Computed values

Crystal & Case & Functional & Remark & Isotropic value of the ⁶⁷Zn hyperfine A tensor [MHz] & Principal ⁶⁷Zn HFCC (smallest in magnitude) [MHz] & Principal value of A(⁶⁷Zn) with the second-largest magnitude [MHz] & Largest-magnitude principal component of the zinc-67 hyperfine interaction [MHz] \\
\hline
amorphous indium gallium zinc oxide with an atomic ratio of In:Ga:Zn = 1:3:6 & Zn atom (neighbours O at 1.85, 1.93, 1.95 and 2.00 Å; nearest metal Zn at 2.82 Å; 5.89 Å from the defect) at an O vacancy holding one H (charge 0; as H on metal; the missing O was bonded to 1 Ga and 3 Zn; nearest metals Zn at 1.5 Å, Ga at 2.0 Å, Zn at 2.5 Å, Ga at 3.1 Å and Zn at 3.1 Å) & HSE06 on r²SCAN geometries & not checked against measurements; a learned potential made the glass; the isotropic part lacks core polarization; this form is never the stable one in HSE06 & 9.7 & 8.9 & 9.1 & 11.2 \\
amorphous indium gallium zinc oxide with an atomic ratio of In:Ga:Zn = 1:3:2 & Zn atom (neighbours O at 1.97, 1.97, 2.01 and 2.10 Å; nearest metal Ga at 3.11 Å; 3.7 Å from the defect) at an O vacancy with one H 3.9 Å away (charge 0; as H on metal; the missing O was bonded to 2 Ga and 1 Zn; the metals nearest to the vacant site are Zn at 1.4 Å, Ga at 1.9 Å, Ga at 2.3 Å, Zn at 3.1 Å and Zn at 3.7 Å) & DFT (r2SCAN) & not checked against measurements; a learned potential made the glass; the isotropic part lacks core polarization; this form is never the stable one in HSE06 & 13.1 & 12.0 & 12.2 & 15.1 \\
low-density amorphous structure of InGaZnO4 at 5.24 grams per cubic centimetre & Zn atom (neighbours O at 1.96, 2.05, 2.06 and 2.07 Å; nearest metal In at 3.10 Å; 2.22 Å from the defect) at an O vacancy with one H 2.5 Å away (charge 0; as H on metal; the missing O was bonded to 1 In, 1 Ga and 1 Zn; the metals nearest to the vacant site are In at 2.0 Å, Zn at 2.2 Å, In at 2.6 Å, Ga at 3.1 Å and Zn at 3.1 Å) & LAK on r²SCAN geometries & not checked against measurements; a learned potential made the glass; the isotropic part lacks core polarization; this form is never the stable one in HSE06 & 16.3 & 10.7 & 11.4 & 26.7 \\
amorphous gallium zinc oxide with an atomic Ga:Zn ratio of 1:5 & Zn atom (neighbours O at 1.90, 1.94 and 2.01 Å; nearest metal Ga at 2.86 Å; 1.89 Å from the defect) at an O vacancy holding one H (charge 0; as H on metal; the missing O was bonded to 1 Ga and 2 Zn; nearest metals Ga at 1.6 Å, Zn at 1.9 Å, Zn at 1.9 Å, Zn at 2.9 Å and Ga at 3.2 Å) & DFT (r2SCAN) & not checked against measurements; a learned potential made the glass; it may ionize in a larger cell; the isotropic part lacks core polarization; this form is never the stable one in HSE06 & 122 & 113 & 116 & 136 \\